First-principles data

[r2SCAN+rVV10] PuICl2 (space group Cmcm, No. 63): volume = 27 Å³ per atom
[r2SCAN+rVV10 shifted to the HSE06 gap] Li2C2O2N8·4H2O (space group P-1, No. 2): onset of direct absorption at 1 per μm = 4.68 eV, calculated onset above band gap = 0.25 eV, onset of direct absorption at 10 per μm = 4.68 eV, direct absorption at 589 nm = 0.00 per μm, efficiency of an ideal solar cell 0.5 μm thick by direct absorption = 0.0 %
[GW (G0W0@r2SCAN)] Mg3ZnS4 (space group P-43m, No. 215): calculated least direct gap = 4.94 eV, quasiparticle weight at valence top = 0.78, quasiparticle weight at conduction bottom = 0.82, calculated band gap with spin-orbit coupling = 4.91 eV, calculated least direct gap with spin-orbit coupling = 4.91 eV
[HSE06] AcAgS2 (space group P-421m, No. 113): calculated band gap = 2.2 eV